Calculated properties

Q: What does r2SCAN+rVV10, from the Fermi surface give for rhombohedral Hg1 Tl3 (space group R-3m)?
A: The mean plasma frequency is 8.19 eV.

Task: estimate the PBEsol, from the Fermi surface result for Ca4IrN3 (space group P21/m).
Answer: mean plasma frequency 3.38 eV

Task: estimate the r2SCAN, from the Fermi surface result for Y5In3 (space group I4/mcm).
Answer: mean plasma frequency 2.07 eV

Task: estimate the r2SCAN, from the Fermi surface result for trigonal Ge3 Lu1 Na2 Zn3 (space group P3m1).
Answer: mean plasma frequency 3.33 eV

Task: estimate the r2SCAN+rVV10, from the Fermi surface result for hexagonal Ba3 Ir1 Pt3 Sr1 (space group P6₃/mmc).
Answer: mean plasma frequency 2.69 eV

Task: estimate the r2SCAN, from the Fermi surface result for orthorhombic B2 Ni1 Ta1 (space group Pnma).
Answer: mean plasma frequency 3.07 eV

Q: What does r2SCAN, from the Fermi surface give for trigonal As1 Br4 S1 Zr4 (space group P-3m1)?
A: The mean plasma frequency is 3.99 eV.

Task: estimate the PBEsol, from the Fermi surface result for cubic C4 Sc1 Ta3 (space group Pm-3m).
Answer: mean plasma frequency 6.21 eV

Task: estimate the PBEsol, from the Fermi surface result for orthorhombic Ga2 Ir1 Pa1 (space group Cmcm).
Answer: mean plasma frequency 1.60 eV

Task: estimate the r2SCAN+rVV10, from the Fermi surface result for orthorhombic As4 K3 Pd2 (space group Amm2).
Answer: mean plasma frequency 1.85 eV

Task: estimate the r2SCAN+rVV10, from the Fermi surface result for La3Ge3Br2 (space group C2/m).
Answer: mean plasma frequency 1.81 eV

Task: estimate the r2SCAN, from the Fermi surface result for rhombohedral Au2 Sr3 Te2 (space group R-3m).
Answer: mean plasma frequency 1.98 eV

Task: estimate the r2SCAN, from the Fermi surface result for orthorhombic Ir1 Lu3 (space group Pnma).
Answer: mean plasma frequency 2.21 eV

Q: What does r2SCAN, from the Fermi surface give for LiNi2Si (space group Fm-3m)?
A: The mean plasma frequency is 6.96 eV.

Q: What does r2SCAN, from the Fermi surface give for hexagonal Ag3 O1 (space group P6₃22)?
A: The mean plasma frequency is 2.86 eV.

Q: What does r2SCAN+rVV10, from the Fermi surface give for orthorhombic Al1 H2 Th1 (space group Cmcm)?
A: The mean plasma frequency is 4.93 eV.

Q: What does r2SCAN+rVV10, from the Fermi surface give for tetragonal Nb2 Te1 (space group P4/nmm)?
A: The mean plasma frequency is 2.50 eV.

Task: estimate the r2SCAN, from the Fermi surface result for infinite-layer CaCuO₂.
Answer: mean plasma frequency 4.33 eV

Task: estimate the r2SCAN, from the Fermi surface result for tetragonal Pt1 V7 (space group I4/mmm).
Answer: mean plasma frequency 4.63 eV

Task: estimate the r2SCAN, from the Fermi surface result for orthorhombic Ca1 Cu2 (space group Imma).
Answer: mean plasma frequency 5.08 eV

Task: estimate the r2SCAN, from the Fermi surface result for orthorhombic Ga5 Ni6 Pa3 (space group Immm).
Answer: mean plasma frequency 2.98 eV

Q: What does r2SCAN+rVV10, from the Fermi surface give for hexagonal Co1 I1 Ru1 Y2 (space group P6₃mc)?
A: The mean plasma frequency is 1.87 eV.

Q: What does r2SCAN+rVV10, from the Fermi surface give for monoclinic Cs2 Se6 Zr3 (space group Cm)?
A: The mean plasma frequency is 2.83 eV.

Task: estimate the r2SCAN+rVV10, from the Fermi surface result for tetragonal Cs1 In1 Sb1 (space group P4/nmm).
Answer: mean plasma frequency 3.80 eV

Q: What does r2SCAN+rVV10, from the Fermi surface give for Pt6HgIn5 (space group P-6m2)?
A: The mean plasma frequency is 5.18 eV.

Task: estimate the r2SCAN, from the Fermi surface result for orthorhombic Pd1 Th1 (space group Pnma).
Answer: mean plasma frequency 3.51 eV

Q: What does r2SCAN+rVV10, from the Fermi surface give for RbTh2Se6 (space group Immm)?
A: The mean plasma frequency is 3.99 eV.

Task: estimate the r2SCAN, from the Fermi surface result for monoclinic Ge1 P3 Pt4 Sr4 (space group P2₁).
Answer: mean plasma frequency 1.40 eV

Task: estimate the r2SCAN, from the Fermi surface result for KCu4Se3 (space group P4/mmm).
Answer: mean plasma frequency 2.26 eV

Task: estimate the r2SCAN, from the Fermi surface result for KIr2P2 (space group I4/mmm).
Answer: mean plasma frequency 3.54 eV

Q: What does r2SCAN, from the Fermi surface give for cubic Fe₃Si (triiron silicide) (space group Pm-3m)?
A: The mean plasma frequency is 5.58 eV.

Task: estimate the r2SCAN+rVV10, from the Fermi surface result for rhombohedral Ag1 Au7 Co1 Cu2 O2 (space group R3m).
Answer: mean plasma frequency 6.41 eV